{"formula": "non-crystalline InGaZnO4 formed by cooling at 3 kelvin per picosecond", "case": "O atom (bonded to 2 In, 1 Ga and 1 Zn at 1.89 to 2.25 Å), defect-free, quenched sample 8", "xc": "r²SCAN with semicore states", "remark": "such values missed their lab check; a learned potential made the glass", "quadrupole coupling C_Q of ¹⁷O [MHz]": 1.64}